InBi3SSeTe4 [Cm] was studied in LDA, where its energy of mixing from In4SSeTe4 and Bi4SSeTe4 in the Cm structure equals 18.24 meV/atom.